Simulation summary

arsenic vacancy near the interface between Al2O3 and In-terminated InAs(001), 8.2 Å into the InAs from interface 2, the lower cation-terminated (001) face of InAs against Al2O3, at a site bonded to 4 In; TASK (remark: one site in one model; one charge is only metastable; includes a wider rearrangement of the stack; a charge may be bound only by the small cell; the same calculation in HSE06 missed its lab check); E(-2/-3) − EV, with EV of InAs 1.25 eV